DFT results

an isolated Os adatom on Ir(100) was studied in r2SCAN+rVV10 (remark: this method missed its lab check on metal adatoms), where its adatom adsorption energy, E_ads = E(slab+atom) − E(slab) − E(atom) equals -7.176 eV.

isolated W_ad on Cu(111) with a 1/4 ML N adlayer was studied in r2SCAN+rVV10 (remark: this method missed its lab check on metal adatoms; the adatom is metastable, as it's lower once it enters or rearranges the surface; the added element's arrangement is assumed), where its adatom adsorption energy, E_ads = E(slab+atom) − E(slab) − E(atom) equals -10.287 eV.